SiCl4* on Ni/Si-terminated NiSi(111) with Si* preadsorbed at 2.6 nm⁻², supercell area of 1.16 nm²; rev-vdW-DF2; longest Cl-Si bond length in the adsorbate 2.04 Å
adsorbed SiCl4 on Co/Si-terminated CoSi2(110); rev-vdW-DF2; longest Cl-Si bond length in the adsorbate 2.05 Å